First-principles data

Crystal  Case  Method  Remark  Result
stepped Si(001)-2x1:H surface, SB steps, rebonded edge structure  reaction Si2H6(g) + H* → Si2H5* + H2(g) (exchange with a surface group; the molecule's Si atom gives one of its own H atoms to the leaving group, and takes the surface's) at a surface Si atom that is rebonded to a step, 4.73 nm² cell  transition-state theory on ωB97M-V//r²SCAN+rVV10  not checked against measurements  log10 of the rate in s⁻¹ per unoccupied site for gas-phase reactant at 1 Torr crossing the barrier at 400 °C -9.8; log10 of the rate in s⁻¹ per unoccupied site for gas-phase reactant at 1 Torr crossing the barrier at 600 °C -6.6; log10 of the rate in s⁻¹ per unoccupied site for gas-phase reactant at 1 Torr crossing the barrier at 800 °C -4.6; log10 of the rate in s⁻¹ per unoccupied site for gas-phase reactant at 1 Torr crossing the barrier at 1000 °C -3.2; log10 of the rate coefficient in s⁻¹ for crossing the barrier out of the adsorbed state at 400 °C -3.0; log10 of the rate coefficient in s⁻¹ for crossing the barrier out of the adsorbed state at 600 °C 0.9
α-cristobalite SiO2(101) at a surface fluorine density of 4.9 nm⁻²  ligand transfer F* + BCl3 → Cl* + BFCl2, which hands Cl to a top Si atom (originally bonded to 3 O and 1 F), 1.63 nm² cell  transition-state theory on ωB97M-V//r²SCAN+rVV10  r2SCAN+rVV10 missed its lab check on barriers  base-10 logarithm of the forward rate per unoccupied site in s⁻¹, from the gas at 1 Torr, 150 °C -12.6; base-10 logarithm of the forward rate per unoccupied site in s⁻¹, from the gas at 1 Torr, 250 °C -10.0; base-10 logarithm of the forward rate per unoccupied site in s⁻¹, from the gas at 1 Torr, 350 °C -8.2; log10 of the unimolecular rate constant in s⁻¹ at 150 °C, adsorbed state to transition state -5.5; log10 of the unimolecular rate constant in s⁻¹ at 250 °C, adsorbed state to transition state -2.3; log10 of the unimolecular rate constant in s⁻¹ at 350 °C, adsorbed state to transition state -0.2